Relaxed structures from a DFT study of the Al vacancy at the Al core of the 90° Shockley partial in AlAs (F-43m)

They can include metastable forms and reference structures, such as a clean host or a free molecule. Learned potentials proposed many of the starting structures, and made any amorphous part.

The defect in the dipole's cell (Al287As288, charge +3), relaxed in r2SCAN:
575
Lattice="19.6482 -19.728 0.0167 22.0094 19.728 -0.0284 0 0 16.0645" pbc="T T T"
Al 22.803 -16.018 0.013
As 15.696 -13.563 0.011
As 22.67 -13.563 0.008
Al 18.02 -12.735 0.011
Al 24.96 -12.717 0.024
As 10.992 -10.291 0.019
As 17.983 -10.27 0.013
As 24.918 -10.265 0.012
Al 13.32 -9.435 0.014
Al 20.305 -9.45 0.011
Al 27.218 -9.441 0.016
As 20.334 -6.986 0.013
As 27.231 -6.989 0.013
As 13.346 -6.948 0.013
Al 22.655 -6.161 0.01
Al 29.54 -6.196 0.029
Al 8.666 -6.117 0.003
Al 15.696 -6.145 0.015
As 15.786 -3.674 0.028
As 22.771 -3.696 0.008
As 29.604 -3.732 0.02
Al 18.155 -2.873 0.017
Al 25.095 -2.862 -0.001
As 3.6 -0.413 -0.002
As 18.405 -0.417 0.04
Al 20.778 0.422 0.007
As 35.497 2.829 0.005
As 14.222 2.945 0.016
As 21.136 2.867 0.006
Al 16.564 3.702 0.007
Al 23.483 3.709 -0.001
As 30.648 6.101 0.036
As 16.7 6.154 0.013
As 23.616 6.169 0.002
Al 32.991 6.947 0
Al 19.011 6.979 0.004
Al 25.954 6.985 0.005
Al 12.177 7.051 0.004
As 19.057 9.438 0.009
As 12.169 9.475 0
As 26.008 9.456 -0.002
Al 14.474 10.25 0.037
Al 21.363 10.275 -0.004
Al 28.34 10.278 0.008
As 21.341 12.741 -0.011
As 28.345 12.763 -0.014
Al 16.738 13.498 -0.001
Al 23.651 13.565 -0.018
Al 8.432 0.568 0.064
Al 13.651 0.556 0.066
Al 30.629 3.62 0.097
Al 9.968 3.864 0.122
As 14.444 12.691 0.079
Al 31.926 -3.009 0.232
As 32.487 -0.603 0.743
As 34.794 -0.612 1.742
As 28.829 -0.469 1.942
Al 24.308 0.426 1.938
Al 39.383 0.434 1.947
As 22.084 19.313 1.943
As 17.022 -16.844 2.003
Al 19.336 -16.016 2.005
As 19.199 -13.56 2.011
As 26.12 -13.554 2.018
Al 14.485 -12.773 2.018
Al 21.507 -12.736 2.012
As 14.477 -10.288 2.02
As 21.462 -10.278 2.014
As 28.35 -10.255 2.023
Al 16.811 -9.451 2.021
Al 23.768 -9.45 2.017
Al 30.662 -9.49 2.023
Al 9.825 -9.442 2.027
As 30.648 -7.062 2.023
As 16.843 -6.975 2.028
As 23.789 -6.993 2.014
As 9.84 -6.947 2.017
Al 19.183 -6.162 2.021
Al 26.095 -6.175 2.014
Al 12.168 -6.076 2.009
As 5.082 -3.678 2.004
As 19.293 -3.696 2.026
As 26.185 -3.715 2.005
As 12.185 -3.574 2
Al 35.162 -3.042 2.016
Al 21.638 -2.867 2.01
Al 28.494 -2.926 2.019
Al 7.417 -2.849 2.003
Al 14.583 -2.842 2.019
As 7.22 -0.374 1.984
As 14.779 -0.373 2.041
As 21.935 -0.412 1.992
Al 4.772 0.442 1.987
Al 17.228 0.431 2.025
As 10.969 2.755 1.993
As 4.323 2.873 1.995
As 17.66 2.861 2.014
As 24.655 2.872 1.993
Al 34.209 3.573 2.016
Al 6.6 3.723 2.008
Al 19.997 3.695 2.007
Al 27.035 3.671 2.001
Al 13.095 3.829 2.01
As 27.125 6.139 2.007
As 34.156 6.068 1.999
As 20.142 6.153 2.012
As 13.289 6.254 2.014
Al 29.476 6.939 2.046
Al 8.748 7.039 2.009
Al 15.595 7.003 2.022
Al 22.461 6.991 2.007
As 15.619 9.445 2.037
As 29.509 9.427 2.016
As 22.517 9.455 2.005
Al 17.916 10.263 2.017
Al 24.838 10.28 2.002
As 17.886 12.717 2.015
As 24.828 12.75 1.991
Al 20.178 13.554 1.998
Al 27.152 13.574 1.992
As 20.075 16.016 1.979
Al 22.366 16.852 1.969
Al 32.943 -6.288 2.129
As 31.765 2.777 2.153
As 32.898 -3.855 2.271
Al 31.068 0.411 2.473
As 3.571 -0.422 3.948
As 38.162 -0.419 3.896
As 11.017 -0.254 3.943
Al 27.668 0.414 3.896
Al 35.768 0.417 3.875
Al 9.997 3.82 3.906
As 20.5 -16.854 4.008
Al 22.795 -16.021 4.009
As 15.693 -13.571 4.019
As 22.66 -13.569 4.017
Al 18.019 -12.742 4.016
Al 24.953 -12.739 4.016
As 10.991 -10.302 4.03
As 17.985 -10.278 4.021
As 24.899 -10.291 4.022
Al 20.307 -9.456 4.02
Al 27.192 -9.469 4.024
Al 13.315 -9.43 4.023
As 20.337 -6.993 4.021
As 27.185 -7.036 4.025
As 13.333 -6.935 4.019
Al 29.502 -6.322 4.03
Al 22.655 -6.165 4.019
Al 8.659 -6.116 4.026
Al 15.681 -6.123 4.031
As 29.488 -3.906 4.011
As 36.306 -3.76 4.043
As 22.765 -3.704 4.014
As 8.643 -3.619 4.021
As 15.75 -3.641 4.043
Al 3.841 -2.883 4.001
Al 18.132 -2.86 4.026
Al 25.085 -2.877 4.009
Al 10.999 -2.749 4.042
As 18.372 -0.402 4.032
As 25.352 -0.421 3.977
Al 1.213 0.427 3.964
Al 20.778 0.421 4.003
Al 8.36 0.533 3.968
Al 13.626 0.556 4.007
As 28.192 2.833 4.031
As 7.745 2.918 4.019
As 14.233 2.942 3.994
As 21.142 2.865 4.004
As 35.477 2.856 4.001
Al 16.567 3.709 4.022
Al 23.489 3.699 3.999
Al 37.823 3.696 3.976
As 16.7 6.161 4.031
As 23.619 6.161 4.008
As 9.888 6.252 4.023
Al 32.99 6.934 4.015
Al 19.012 6.979 4.021
Al 25.955 6.978 4.011
Al 12.171 7.064 4.019
As 19.056 9.436 4.021
As 26.006 9.45 4.008
As 12.161 9.49 4.028
Al 21.36 10.271 4.014
Al 28.337 10.272 4.018
As 21.335 12.734 4.005
As 28.34 12.757 4.002
Al 16.739 13.512 4.031
Al 23.642 13.556 3.997
As 23.542 16.02 3.978
Al 18.908 16.855 3.976
Al 30.614 3.613 4.148
As 30.642 6.094 4.078
Al 14.479 10.233 4.052
As 14.462 12.665 4.094
Al 31.7 -3.033 4.273
As 31.172 -0.617 4.807
As 28.853 -0.614 5.777
As 34.829 -0.475 5.918
As 7.054 -0.398 5.888
Al 4.678 0.431 5.943
Al 39.344 0.423 5.914
As 22.062 19.315 5.925
As 16.994 -16.854 6.013
Al 19.314 -16.025 6.011
As 19.186 -13.567 6.025
As 26.101 -13.546 6.026
Al 14.523 -12.737 6.031
Al 21.495 -12.742 6.022
As 14.496 -10.265 6.026
As 21.452 -10.285 6.03
As 28.345 -10.242 6.035
Al 9.825 -9.458 6.04
Al 23.758 -9.458 6.027
Al 16.827 -9.444 6.027
As 9.834 -6.966 6.032
As 16.858 -6.974 6.022
As 23.774 -7.004 6.03
Al 19.194 -6.159 6.026
Al 26.08 -6.202 6.034
Al 12.167 -6.103 6.034
As 26.145 -3.752 6.027
As 5.032 -3.707 6.016
As 19.304 -3.696 6.018
As 12.19 -3.599 6.042
Al 28.458 -3.033 6.008
Al 7.346 -2.866 6.001
Al 21.645 -2.867 6.019
Al 35.143 -2.938 6.034
As 21.926 -0.412 6.005
Al 17.209 0.446 6.037
Al 24.275 0.436 5.995
As 4.291 2.871 5.997
As 17.691 2.872 6.02
As 24.634 2.879 6.015
As 11.004 3.003 6.04
Al 6.56 3.733 5.998
Al 20.022 3.696 6.015
Al 27.001 3.69 6.015
Al 34.29 3.684 6.046
Al 13.291 3.828 6.049
As 34.205 6.146 6.021
As 20.153 6.156 6.025
As 27.112 6.151 6.025
As 13.296 6.254 6.029
Al 15.608 7.013 6.046
Al 22.471 6.985 6.019
Al 8.724 7.052 6.005
As 22.516 9.449 6.02
As 29.502 9.431 6.032
Al 17.923 10.257 6.031
Al 24.835 10.266 6.017
As 17.894 12.705 6.028
As 24.811 12.734 6.007
Al 27.131 13.549 6.005
Al 20.178 13.56 6.01
As 20.067 16.023 5.988
Al 22.358 16.854 5.981
Al 30.656 -9.47 6.053
As 30.648 -7.038 6.059
Al 32.953 -6.28 6.113
Al 14.58 -2.792 6.057
As 14.726 -0.309 6.085
Al 29.462 6.954 6.063
As 15.62 9.451 6.061
As 32.92 -3.842 6.197
Al 11.036 0.591 6.175
As 31.949 2.831 6.171
Al 32.605 0.455 6.482
As 25.498 -0.411 7.947
Al 27.899 0.42 7.912
Al 35.995 0.396 7.879
As 20.478 -16.857 8.018
Al 22.769 -16.019 8.012
As 15.698 -13.568 8.04
As 22.655 -13.563 8.03
Al 18.022 -12.738 8.037
Al 24.941 -12.709 8.019
As 17.985 -10.273 8.038
As 24.911 -10.259 8.035
Al 20.306 -9.45 8.038
Al 13.323 -9.449 8.038
Al 27.211 -9.432 8.04
As 13.355 -6.965 8.022
As 20.335 -6.985 8.038
As 27.229 -6.982 8.045
Al 8.609 -6.195 8.038
Al 22.655 -6.158 8.037
Al 15.701 -6.149 8.028
As 36.301 -3.782 8.023
As 8.527 -3.73 8.025
As 15.803 -3.676 8.01
As 22.77 -3.692 8.03
Al 3.831 -2.887 8.021
Al 10.858 -2.904 8.016
Al 18.169 -2.866 8.027
Al 25.094 -2.859 8.026
As 3.545 -0.422 7.964
As 18.431 -0.411 8
As 38.316 -0.427 7.964
Al 1.174 0.42 7.977
Al 20.794 0.425 8.003
Al 7.914 0.462 7.989
As 35.499 2.827 8.037
As 7.662 2.905 8.019
As 21.148 2.87 8.027
As 28.22 2.855 8.002
Al 23.489 3.706 8.025
Al 37.829 3.7 8.011
Al 16.699 3.786 8.048
Al 9.889 3.861 8.018
As 23.615 6.163 8.032
As 9.861 6.278 8.016
Al 32.99 6.94 8.033
Al 12.17 7.048 8.035
Al 19.055 7.017 8.039
Al 25.949 6.97 8.035
As 25.992 9.435 8.03
As 12.162 9.473 8.037
As 19.073 9.466 8.042
Al 28.321 10.242 8.04
Al 21.374 10.286 8.029
As 21.336 12.747 8.022
As 28.297 12.711 8.021
Al 16.739 13.5 8.031
Al 23.643 13.561 8.014
As 23.534 16.025 7.998
Al 18.913 16.836 8.003
As 10.992 -10.299 8.052
Al 29.54 -6.195 8.061
As 29.605 -3.73 8.053
As 10.144 -0.516 8.084
As 14.415 3.046 8.051
Al 30.626 3.617 8.128
As 30.646 6.098 8.068
As 16.755 6.221 8.051
Al 14.471 10.251 8.069
As 14.443 12.692 8.112
Al 31.929 -3.009 8.265
Al 13.912 0.669 8.267
As 32.49 -0.602 8.777
Al 11.629 0.729 9.506
As 34.8 -0.611 9.775
As 17.02 -16.846 10.038
Al 19.332 -16.016 10.038
As 19.197 -13.56 10.044
As 26.078 -13.517 10.033
Al 14.489 -12.779 10.049
Al 21.503 -12.735 10.042
As 14.482 -10.296 10.046
As 21.459 -10.276 10.045
As 28.34 -10.245 10.05
Al 16.816 -9.455 10.046
Al 23.764 -9.448 10.045
As 9.846 -6.954 10.044
As 16.849 -6.979 10.045
As 23.785 -6.989 10.045
Al 19.188 -6.161 10.046
Al 26.091 -6.17 10.047
Al 12.191 -6.111 10.017
As 5.024 -3.716 10.044
As 19.302 -3.693 10.042
As 26.18 -3.71 10.037
As 12.257 -3.61 9.963
Al 35.164 -3.042 10.05
Al 21.645 -2.862 10.036
Al 28.49 -2.924 10.05
Al 14.684 -2.849 10.026
As 6.92 -0.451 10.019
As 28.822 -0.466 9.972
As 21.94 -0.406 10.008
Al 4.566 0.424 10.018
Al 24.311 0.428 9.965
Al 39.393 0.433 9.988
As 4.244 2.87 10.017
As 24.656 2.874 10.027
As 11.004 3.036 9.99
Al 34.21 3.57 10.049
Al 27.035 3.67 10.035
Al 6.488 3.776 9.973
Al 13.273 3.879 10.022
As 27.125 6.138 10.041
As 34.157 6.065 10.033
As 20.166 6.163 10.048
Al 22.478 6.994 10.044
Al 8.713 7.054 10.02
As 22.518 9.455 10.04
Al 24.835 10.27 10.038
As 24.809 12.735 10.027
Al 27.127 13.544 10.029
Al 20.18 13.56 10.034
As 20.072 16.021 10.016
Al 22.362 16.855 10.009
As 22.101 19.319 9.991
Al 30.655 -9.487 10.055
Al 9.829 -9.449 10.062
As 30.647 -7.061 10.056
Al 7.349 -2.914 10.054
As 15.136 -0.426 10.089
Al 17.446 0.42 10.073
As 17.739 2.87 10.056
Al 20.05 3.706 10.05
As 13.309 6.294 10.054
Al 29.477 6.935 10.08
Al 15.624 7.031 10.058
As 29.51 9.422 10.05
As 15.626 9.466 10.073
Al 17.925 10.275 10.052
As 17.888 12.727 10.05
Al 32.942 -6.288 10.163
As 31.763 2.777 10.185
As 32.899 -3.854 10.304
Al 31.064 0.411 10.504
As 11.523 -0.355 11.774
As 38.169 -0.417 11.936
Al 27.662 0.415 11.93
Al 35.773 0.418 11.91
As 13.348 -6.951 12.039
Al 8.684 -6.091 12.05
As 29.485 -3.904 12.042
As 22.76 -3.7 12.049
As 8.71 -3.568 12.031
Al 25.081 -2.874 12.044
Al 11.143 -2.819 12.004
As 25.344 -0.416 12.013
Al 1.201 0.428 12.042
Al 13.965 0.435 12.047
Al 7.667 0.643 12.005
As 14.286 2.891 12.019
As 35.48 2.857 12.036
As 7.627 3.027 12.007
Al 16.605 3.704 12.048
Al 23.506 3.705 12.044
Al 37.827 3.698 12.014
Al 9.914 3.846 11.991
As 23.63 6.168 12.048
As 9.86 6.268 12.024
Al 32.991 6.933 12.049
Al 25.964 6.986 12.048
As 26.016 9.459 12.043
Al 21.364 10.273 12.049
As 21.335 12.736 12.041
As 28.359 12.775 12.032
Al 23.642 13.557 12.035
As 23.538 16.022 12.02
Al 18.908 16.856 12.014
As 20.487 -16.853 12.054
Al 22.776 -16.014 12.057
As 15.695 -13.569 12.055
As 22.65 -13.565 12.057
Al 18.021 -12.74 12.053
Al 24.937 -12.727 12.058
As 10.994 -10.304 12.065
As 17.984 -10.274 12.055
As 24.893 -10.282 12.057
Al 20.306 -9.453 12.055
Al 27.189 -9.468 12.059
Al 13.322 -9.441 12.051
As 20.333 -6.989 12.055
As 27.182 -7.034 12.057
Al 29.499 -6.319 12.062
Al 22.653 -6.163 12.054
Al 15.701 -6.147 12.06
As 36.306 -3.76 12.079
As 15.799 -3.674 12.064
Al 3.835 -2.886 12.053
Al 18.174 -2.865 12.059
As 3.563 -0.418 12.077
As 18.492 -0.414 12.11
Al 20.852 0.422 12.061
As 28.19 2.834 12.066
As 21.167 2.871 12.059
As 30.642 6.094 12.114
As 16.714 6.159 12.062
Al 19.023 6.982 12.053
Al 12.162 7.063 12.054
As 19.06 9.438 12.055
As 12.153 9.489 12.061
Al 14.475 10.233 12.088
Al 28.349 10.284 12.051
As 14.459 12.664 12.129
Al 16.738 13.512 12.067
Al 30.612 3.613 12.182
Al 31.698 -3.032 12.305
As 31.168 -0.617 12.838
As 28.849 -0.614 13.81
Al 11.016 0.687 13.844
As 34.824 -0.475 13.948
As 5.086 -3.676 14.046
Al 28.455 -3.034 14.041
Al 7.423 -2.855 14.035
Al 24.287 0.438 14.048
Al 39.342 0.426 13.961
As 4.299 2.879 14.045
As 10.935 3.066 14.042
Al 13.257 3.804 14.024
As 24.833 12.75 14.04
Al 20.177 13.557 14.046
Al 27.157 13.573 14.038
As 20.069 16.021 14.025
Al 22.359 16.855 14.024
As 22.061 19.316 13.995
As 16.999 -16.85 14.054
Al 19.319 -16.02 14.061
As 19.188 -13.563 14.065
As 26.099 -13.519 14.071
Al 14.523 -12.733 14.067
Al 21.498 -12.74 14.069
As 14.494 -10.259 14.065
As 21.452 -10.282 14.067
As 28.348 -10.244 14.066
Al 23.759 -9.46 14.07
Al 30.655 -9.466 14.088
Al 9.829 -9.444 14.072
Al 16.827 -9.443 14.066
As 16.856 -6.974 14.07
As 23.772 -7.005 14.066
As 30.646 -7.035 14.09
As 9.85 -6.946 14.059
Al 32.952 -6.279 14.147
Al 19.193 -6.161 14.068
Al 26.079 -6.204 14.069
Al 12.194 -6.118 14.058
As 26.142 -3.754 14.061
As 19.305 -3.698 14.072
As 12.258 -3.627 14.052
Al 21.648 -2.867 14.064
Al 35.14 -2.937 14.067
Al 14.644 -2.841 14.079
As 7.205 -0.367 14.134
As 21.944 -0.414 14.081
Al 4.723 0.447 14.074
Al 17.298 0.429 14.098
As 17.68 2.865 14.07
As 24.641 2.882 14.06
Al 20.016 3.697 14.06
Al 27.006 3.694 14.054
Al 34.29 3.686 14.079
Al 6.55 3.773 14.085
As 34.206 6.148 14.055
As 13.287 6.234 14.051
As 20.152 6.156 14.062
As 27.117 6.158 14.062
Al 8.732 7.05 14.05
Al 15.599 6.999 14.069
Al 22.472 6.99 14.055
Al 29.465 6.962 14.098
As 15.616 9.44 14.092
As 29.508 9.444 14.066
As 22.523 9.455 14.055
Al 17.919 10.25 14.063
Al 24.844 10.279 14.051
As 17.893 12.699 14.062
As 32.917 -3.841 14.229
As 14.873 -0.373 14.161
As 31.949 2.832 14.203
Al 32.601 0.455 14.513
Al 27.905 0.42 15.949
Al 35.985 0.397 15.911
Al 11.007 -2.769 16.011
As 25.508 -0.414 15.992
As 38.301 -0.43 15.997
As 10.985 -0.266 16.027
Al 1.205 0.428 16.032
As 28.224 2.855 16.037
Al 37.826 3.704 16.046
As 23.56 16.032 16.028
Al 18.91 16.834 16.037
As 20.506 -16.851 16.062
As 36.298 -3.784 16.055
As 8.651 -3.62 16.051
Al 3.867 -2.877 16.058
As 7.735 2.93 16.051
As 9.881 6.281 16.052
